Computed values

## Ag single atom on pristine InSe monolayer, free-standing
HSE06+rVV10 on r2SCAN+rVV10 geometries results
remark: not checked against measurements
ΔE‡ for passage through the sheet from the most stable site: 0.89 eV

## one Hf atom on free-standing monolayer 1T-HfS2 with two S vacancies, one in each face and as close as they can be
r2SCAN+rVV10 results
remark: not checked against measurements; assumes that the spin changes freely; a site away from the opening is lower
ΔE‡ for passage through the sheet from the most stable site: 1.96 eV